First-principles data

According to r2SCAN meta-GGA, orthorhombic Sb<sub>2</sub>V in Pnnm has a formation energy of -0.14 eV/atom.
According to DFT (PBE), cubic SmZn<sub>5</sub> in F-43m has a formation energy of -0.14 eV/atom.
At the r²SCAN+U level, rhombohedral Fe<sub>2</sub>O<sub>4</sub>RbTl in R-3 shows a formation energy of -1.56 eV/atom.
At the r2SCAN meta-GGA level, orthorhombic Cu<sub>2</sub>Hg<sub>4</sub>S<sub>5</sub> in Amm2 shows a formation energy of -0.19 eV/atom.
According to r2SCAN meta-GGA, hexagonal BHf<sub>2</sub>Pb in P6<sub>3</sub>/mmc has a formation energy of -0.57 eV/atom.
At the DFT (PBE) level, cubic F<sub>6</sub>MgSi in Fm-3m shows a formation energy of -3.30 eV/atom.
At the r2SCAN meta-GGA level, La2SiB7 in Cmmm shows a formation energy of -0.57 eV/atom.
According to r2SCAN meta-GGA, LiBa2Cd in Fm-3m has a formation energy of -0.17 eV/atom.
At the r²SCAN+rVV10 level, orthorhombic Br<sub>2</sub>CdSSn in Cmcm shows a formation energy of -0.84 eV/atom.
At the r2SCAN meta-GGA level, monoclinic Cu<sub>2</sub>S<sub>3</sub>Si shows a formation energy of -0.56 eV/atom.
At the r²SCAN+U level, orthorhombic Ag<sub>2</sub>FeO<sub>4</sub> in Fddd shows a formation energy of -0.58 eV/atom.
At the DFT (PBE) level, NbSeCl in R3m shows a formation energy of -1.12 eV/atom.
According to r2SCAN meta-GGA, Rb2NiP2 in Pmma has a formation energy of -0.52 eV/atom.
At the r²SCAN+rVV10 level, Cs3PS3 in R3m shows a formation energy of -1.15 eV/atom.
At the r²SCAN+rVV10 level, orthorhombic Cr<sub>2</sub>O<sub>3</sub>Sr in Cmmm shows a formation energy of -2.34 eV/atom.
At the r²SCAN0 level, rhombohedral F<sub>6</sub>PRb in R-3 shows a formation energy of -3.13 eV/atom.
According to r2SCAN meta-GGA, monoclinic CsFeO<sub>4</sub>Ti in Cc has a formation energy of -2.47 eV/atom.
According to DFT (PBE), WCoP2 in P63/mmc has a formation energy of -0.54 eV/atom.
At the r²SCAN+D4 level, W3Te2Br2 in P-1 shows a formation energy of -0.17 eV/atom.
At the r²SCAN+rVV10 level, triclinic ClFeH<sub>5</sub>N<sub>2</sub> in P1 shows a formation energy of -0.48 eV/atom.
According to HSE06 hybrid DFT, CsHgOF in Cmc21 has a formation energy of -1.45 eV/atom.
At the DFT (PBE) level, Sr2NiIrO6 in Fm-3m shows a formation energy of -1.62 eV/atom.
According to DFT (PBE), BTON in Pmma has a formation energy of -2.36 eV/atom.
According to DFT (PBE), Sm4Pt7Al6 in Im-3m has a formation energy of -1.06 eV/atom.
According to r²SCAN+U, orthorhombic Fe<sub>2</sub>O<sub>5</sub>Ti in Cmcm has a formation energy of -2.27 eV/atom. Experimentally, Fe2O5Ti (Cmcm) has a formation enthalpy of -1753.5 kJ/mol (pseudobrookite, 298 K).
At the r2SCAN meta-GGA level, tetragonal F<sub>2</sub>H<sub>5</sub>P in P-42<sub>1</sub>m shows a formation energy of -0.85 eV/atom.
According to r2SCAN meta-GGA, hexagonal AsLiYb in P-6m2 has a formation energy of -1.06 eV/atom.
At the r²SCAN+rVV10 level, hexagonal LaPtSb in P6<sub>3</sub>mc shows a formation energy of -1.29 eV/atom.
At the r2SCAN meta-GGA level, tetragonal DyLuS<sub>2</sub> in P4/mmm shows a formation energy of -2.16 eV/atom.
According to HSE06 hybrid DFT, Cs2AgCl4 in P21/m has a formation energy of -1.35 eV/atom.
According to r²SCAN+rVV10, monoclinic Fe<sub>2</sub>S<sub>4</sub>V in Pc has a formation energy of -0.77 eV/atom.
According to r²SCANh, baddeleyite-type NbON in P21/c has a formation energy of -2.00 eV/atom.